Formula  Space group  Method  Result
Ba₄Ga₂Te₂S₅  P4/mbm, no. 127  r2SCAN+rVV10  r.m.s. amplitude of thermal vibration of S along the c-axis at T = 298 K 0.102 Å; √⟨u_⊥c²⟩ of S at 298 K 0.107 Å
Al2Se2S  I41md  r2SCAN+rVV10  r.m.s. amplitude of thermal vibration of Al along the c-axis at T = 298 K 0.116 Å; √⟨u_⊥c²⟩ of Al at 298 K 0.116 Å; r.m.s. amplitude of thermal vibration of Se along the c-axis at T = 298 K 0.114 Å; √⟨u_⊥c²⟩ of Se at 298 K 0.115 Å; r.m.s. amplitude of thermal vibration of S along the c-axis at T = 298 K 0.128 Å; √⟨u_⊥c²⟩ of S at 298 K 0.180 Å
hexagonal Ni₃Sn  -  r2SCAN  r.m.s. amplitude of thermal vibration of Ni along the c-axis at T = 298 K 0.072 Å; √⟨u_⊥c²⟩ of Ni at 298 K 0.077 Å; r.m.s. amplitude of thermal vibration of Sn along the c-axis at T = 298 K 0.069 Å; √⟨u_⊥c²⟩ of Sn at 298 K 0.065 Å
SrAl₂Ge₂  P3̄m1, no. 164  r2SCAN  r.m.s. amplitude of thermal vibration of Sr along the c-axis at T = 298 K 0.095 Å; √⟨u_⊥c²⟩ of Sr at 298 K 0.092 Å; r.m.s. amplitude of thermal vibration of Al along the c-axis at T = 298 K 0.092 Å; √⟨u_⊥c²⟩ of Al at 298 K 0.089 Å; r.m.s. amplitude of thermal vibration of Ge along the c-axis at T = 298 K 0.085 Å; √⟨u_⊥c²⟩ of Ge at 298 K 0.083 Å
LaMgCuP₂  P3m1, no. 156  r2SCAN  r.m.s. amplitude of thermal vibration of La along the c-axis at T = 298 K 0.084 Å; √⟨u_⊥c²⟩ of La at 298 K 0.073 Å; r.m.s. amplitude of thermal vibration of Mg along the c-axis at T = 298 K 0.084 Å; √⟨u_⊥c²⟩ of Mg at 298 K 0.096 Å; r.m.s. amplitude of thermal vibration of Cu along the c-axis at T = 298 K 0.129 Å; √⟨u_⊥c²⟩ of Cu at 298 K 0.117 Å
YAgSe₂  P2₁2₁2₁, no. 19  r2SCAN  root mean square displacement (RMSD) of Se along the crystallographic a axis at 298 K 0.104 Å; square root of the b-axis mean-square displacement of Se at 298 K 0.105 Å; r.m.s. amplitude of thermal vibration of Se along the c-axis at T = 298 K 0.104 Å
Li₄TaNb₃O₁₂  R3, no. 146  r2SCAN  r.m.s. amplitude of thermal vibration of O along the c-axis at T = 298 K 0.080 Å; √⟨u_⊥c²⟩ of O at 298 K 0.078 Å
Ba₂MnTaO₆  I4/mmm, no. 139  r2SCAN+U  r.m.s. amplitude of thermal vibration of O along the c-axis at T = 298 K 0.087 Å; √⟨u_⊥c²⟩ of O at 298 K 0.078 Å
LaNbO4  I41/a  r2SCAN  r.m.s. amplitude of thermal vibration of La along the c-axis at T = 298 K 0.071 Å; √⟨u_⊥c²⟩ of La at 298 K 0.084 Å; r.m.s. amplitude of thermal vibration of Nb along the c-axis at T = 298 K 0.106 Å; √⟨u_⊥c²⟩ of Nb at 298 K 0.077 Å; r.m.s. amplitude of thermal vibration of O along the c-axis at T = 298 K 0.100 Å; √⟨u_⊥c²⟩ of O at 298 K 0.112 Å
ureyite (NaCrSi₂O₆)  -  r2SCAN+U  root mean square displacement (RMSD) of Na along the crystallographic a axis at 298 K 0.131 Å; square root of the b-axis mean-square displacement of Na at 298 K 0.090 Å; r.m.s. amplitude of thermal vibration of Na along the c-axis at T = 298 K 0.107 Å; root mean square displacement (RMSD) of Cr along the crystallographic a axis at 298 K 0.056 Å; square root of the b-axis mean-square displacement of Cr at 298 K 0.057 Å; r.m.s. amplitude of thermal vibration of Cr along the c-axis at T = 298 K 0.057 Å
CaMnFeF₆  P4₂nm, no. 102  r2SCAN+U  r.m.s. amplitude of thermal vibration of Ca along the c-axis at T = 298 K 0.089 Å; √⟨u_⊥c²⟩ of Ca at 298 K 0.106 Å; r.m.s. amplitude of thermal vibration of Mn along the c-axis at T = 298 K 0.085 Å; √⟨u_⊥c²⟩ of Mn at 298 K 0.100 Å; r.m.s. amplitude of thermal vibration of Fe along the c-axis at T = 298 K 0.082 Å; √⟨u_⊥c²⟩ of Fe at 298 K 0.093 Å
ErNiSi₃  Cmmm, no. 65  r2SCAN  root mean square displacement (RMSD) of Er along the crystallographic a axis at 298 K 0.064 Å; square root of the b-axis mean-square displacement of Er at 298 K 0.066 Å; r.m.s. amplitude of thermal vibration of Er along the c-axis at T = 298 K 0.063 Å; root mean square displacement (RMSD) of Ni along the crystallographic a axis at 298 K 0.068 Å; square root of the b-axis mean-square displacement of Ni at 298 K 0.059 Å; r.m.s. amplitude of thermal vibration of Ni along the c-axis at T = 298 K 0.069 Å
arsenopyrite-type RuSbS  -  r2SCAN  root mean square displacement (RMSD) of Ru along the crystallographic a axis at 298 K 0.052 Å; square root of the b-axis mean-square displacement of Ru at 298 K 0.053 Å; r.m.s. amplitude of thermal vibration of Ru along the c-axis at T = 298 K 0.052 Å; root mean square displacement (RMSD) of Sb along the crystallographic a axis at 298 K 0.061 Å; square root of the b-axis mean-square displacement of Sb at 298 K 0.059 Å; r.m.s. amplitude of thermal vibration of Sb along the c-axis at T = 298 K 0.061 Å
Ba₃BAsS₇  Pnma, no. 62  r2SCAN+rVV10  root mean square displacement (RMSD) of As along the crystallographic a axis at 298 K 0.104 Å; square root of the b-axis mean-square displacement of As at 298 K 0.099 Å; r.m.s. amplitude of thermal vibration of As along the c-axis at T = 298 K 0.103 Å; root mean square displacement (RMSD) of S along the crystallographic a axis at 298 K 0.135 Å; square root of the b-axis mean-square displacement of S at 298 K 0.130 Å; r.m.s. amplitude of thermal vibration of S along the c-axis at T = 298 K 0.126 Å
CsNH2SO3  P21/c  r2SCAN  root mean square displacement (RMSD) of Cs along the crystallographic a axis at 298 K 0.150 Å; square root of the b-axis mean-square displacement of Cs at 298 K 0.149 Å; r.m.s. amplitude of thermal vibration of Cs along the c-axis at T = 298 K 0.173 Å; root mean square displacement (RMSD) of N along the crystallographic a axis at 298 K 0.166 Å; square root of the b-axis mean-square displacement of N at 298 K 0.161 Å; r.m.s. amplitude of thermal vibration of N along the c-axis at T = 298 K 0.146 Å
CoRu₇  P6̄m2, no. 187  r2SCAN  r.m.s. amplitude of thermal vibration of Co along the c-axis at T = 298 K 0.058 Å; √⟨u_⊥c²⟩ of Co at 298 K 0.061 Å; r.m.s. amplitude of thermal vibration of Ru along the c-axis at T = 298 K 0.052 Å; √⟨u_⊥c²⟩ of Ru at 298 K 0.050 Å
gamma-ZrH  P42/mmc  r2SCAN  r.m.s. amplitude of thermal vibration of Zr along the c-axis at T = 298 K 0.079 Å; √⟨u_⊥c²⟩ of Zr at 298 K 0.082 Å; r.m.s. amplitude of thermal vibration of H along the c-axis at T = 298 K 0.131 Å; √⟨u_⊥c²⟩ of H at 298 K 0.135 Å
InIrO₄  P2₁/c, no. 14  r2SCAN  root mean square displacement (RMSD) of O along the crystallographic a axis at 298 K 0.076 Å; square root of the b-axis mean-square displacement of O at 298 K 0.079 Å; r.m.s. amplitude of thermal vibration of O along the c-axis at T = 298 K 0.073 Å
Mn₂ZrGe₄O₁₂  P4/nbm, no. 125  r2SCAN+U  r.m.s. amplitude of thermal vibration of Mn along the c-axis at T = 298 K 0.085 Å; √⟨u_⊥c²⟩ of Mn at 298 K 0.094 Å; r.m.s. amplitude of thermal vibration of Zr along the c-axis at T = 298 K 0.061 Å; √⟨u_⊥c²⟩ of Zr at 298 K 0.058 Å; r.m.s. amplitude of thermal vibration of Ge along the c-axis at T = 298 K 0.063 Å; √⟨u_⊥c²⟩ of Ge at 298 K 0.065 Å
Bi₃O₄Cl  C2/c, no. 15  r2SCAN  root mean square displacement (RMSD) of Bi along the crystallographic a axis at 298 K 0.099 Å; square root of the b-axis mean-square displacement of Bi at 298 K 0.096 Å; r.m.s. amplitude of thermal vibration of Bi along the c-axis at T = 298 K 0.098 Å; root mean square displacement (RMSD) of O along the crystallographic a axis at 298 K 0.124 Å; square root of the b-axis mean-square displacement of O at 298 K 0.124 Å; r.m.s. amplitude of thermal vibration of O along the c-axis at T = 298 K 0.114 Å
Sr3MgCoO6  C2/c  r2SCAN+U  root mean square displacement (RMSD) of Sr along the crystallographic a axis at 298 K 0.072 Å; square root of the b-axis mean-square displacement of Sr at 298 K 0.071 Å; r.m.s. amplitude of thermal vibration of Sr along the c-axis at T = 298 K 0.072 Å; root mean square displacement (RMSD) of Mg along the crystallographic a axis at 298 K 0.071 Å; square root of the b-axis mean-square displacement of Mg at 298 K 0.078 Å; r.m.s. amplitude of thermal vibration of Mg along the c-axis at T = 298 K 0.076 Å
Ca₃MgS₄  P4/mmm, no. 123  r2SCAN  r.m.s. amplitude of thermal vibration of Ca along the c-axis at T = 298 K 0.089 Å; √⟨u_⊥c²⟩ of Ca at 298 K 0.085 Å; r.m.s. amplitude of thermal vibration of Mg along the c-axis at T = 298 K 0.099 Å; √⟨u_⊥c²⟩ of Mg at 298 K 0.193 Å; r.m.s. amplitude of thermal vibration of S along the c-axis at T = 298 K 0.088 Å; √⟨u_⊥c²⟩ of S at 298 K 0.099 Å
EuCrO₄  I4₁/amd, no. 141  r2SCAN  r.m.s. amplitude of thermal vibration of Eu along the c-axis at T = 298 K 0.074 Å; √⟨u_⊥c²⟩ of Eu at 298 K 0.087 Å; r.m.s. amplitude of thermal vibration of Cr along the c-axis at T = 298 K 0.065 Å; √⟨u_⊥c²⟩ of Cr at 298 K 0.083 Å; r.m.s. amplitude of thermal vibration of O along the c-axis at T = 298 K 0.095 Å; √⟨u_⊥c²⟩ of O at 298 K 0.115 Å
sulfospurrite (calcium sulphosilicate)  -  r2SCAN  root mean square displacement (RMSD) of Ca along the crystallographic a axis at 298 K 0.088 Å; square root of the b-axis mean-square displacement of Ca at 298 K 0.085 Å; r.m.s. amplitude of thermal vibration of Ca along the c-axis at T = 298 K 0.090 Å; root mean square displacement (RMSD) of Si along the crystallographic a axis at 298 K 0.071 Å; square root of the b-axis mean-square displacement of Si at 298 K 0.074 Å; r.m.s. amplitude of thermal vibration of Si along the c-axis at T = 298 K 0.069 Å
SrYAgTe3  P21/m  r2SCAN+rVV10  root mean square displacement (RMSD) of Y along the crystallographic a axis at 298 K 0.104 Å; square root of the b-axis mean-square displacement of Y at 298 K 0.095 Å; r.m.s. amplitude of thermal vibration of Y along the c-axis at T = 298 K 0.109 Å; root mean square displacement (RMSD) of Te along the crystallographic a axis at 298 K 0.113 Å; square root of the b-axis mean-square displacement of Te at 298 K 0.101 Å; r.m.s. amplitude of thermal vibration of Te along the c-axis at T = 298 K 0.106 Å
β-strontium cyanamide  -  r2SCAN  r.m.s. amplitude of thermal vibration of Sr along the c-axis at T = 298 K 0.124 Å; √⟨u_⊥c²⟩ of Sr at 298 K 0.103 Å; r.m.s. amplitude of thermal vibration of C along the c-axis at T = 298 K 0.106 Å; √⟨u_⊥c²⟩ of C at 298 K 0.106 Å; r.m.s. amplitude of thermal vibration of N along the c-axis at T = 298 K 0.106 Å; √⟨u_⊥c²⟩ of N at 298 K 0.132 Å
LiGaW₂O₈  P2/c, no. 13  r2SCAN  root mean square displacement (RMSD) of W along the crystallographic a axis at 298 K 0.068 Å; square root of the b-axis mean-square displacement of W at 298 K 0.061 Å; r.m.s. amplitude of thermal vibration of W along the c-axis at T = 298 K 0.056 Å; root mean square displacement (RMSD) of O along the crystallographic a axis at 298 K 0.080 Å; square root of the b-axis mean-square displacement of O at 298 K 0.081 Å; r.m.s. amplitude of thermal vibration of O along the c-axis at T = 298 K 0.076 Å
AgAuS₂  C2/m, no. 12  r2SCAN+rVV10  root mean square displacement (RMSD) of Ag along the crystallographic a axis at 298 K 0.144 Å; square root of the b-axis mean-square displacement of Ag at 298 K 0.204 Å; r.m.s. amplitude of thermal vibration of Ag along the c-axis at T = 298 K 0.137 Å; root mean square displacement (RMSD) of Au along the crystallographic a axis at 298 K 0.127 Å; square root of the b-axis mean-square displacement of Au at 298 K 0.090 Å; r.m.s. amplitude of thermal vibration of Au along the c-axis at T = 298 K 0.108 Å
Ba₃In(BO₃)₃  R3̄, no. 148  r2SCAN  r.m.s. amplitude of thermal vibration of Ba along the c-axis at T = 298 K 0.083 Å; √⟨u_⊥c²⟩ of Ba at 298 K 0.086 Å; r.m.s. amplitude of thermal vibration of In along the c-axis at T = 298 K 0.068 Å; √⟨u_⊥c²⟩ of In at 298 K 0.073 Å; r.m.s. amplitude of thermal vibration of B along the c-axis at T = 298 K 0.076 Å; √⟨u_⊥c²⟩ of B at 298 K 0.081 Å
TiGeSi  C2/c, no. 15  r2SCAN  root mean square displacement (RMSD) of Si along the crystallographic a axis at 298 K 0.074 Å; square root of the b-axis mean-square displacement of Si at 298 K 0.082 Å; r.m.s. amplitude of thermal vibration of Si along the c-axis at T = 298 K 0.073 Å
Sc2Ti2O7  C2/m  r2SCAN  root mean square displacement (RMSD) of O along the crystallographic a axis at 298 K 0.082 Å; square root of the b-axis mean-square displacement of O at 298 K 0.104 Å; r.m.s. amplitude of thermal vibration of O along the c-axis at T = 298 K 0.098 Å
EuMoO₄F  P2₁/c, no. 14  r2SCAN  root mean square displacement (RMSD) of O along the crystallographic a axis at 298 K 0.113 Å; square root of the b-axis mean-square displacement of O at 298 K 0.107 Å; r.m.s. amplitude of thermal vibration of O along the c-axis at T = 298 K 0.110 Å; root mean square displacement (RMSD) of F along the crystallographic a axis at 298 K 0.118 Å; square root of the b-axis mean-square displacement of F at 298 K 0.102 Å; r.m.s. amplitude of thermal vibration of F along the c-axis at T = 298 K 0.102 Å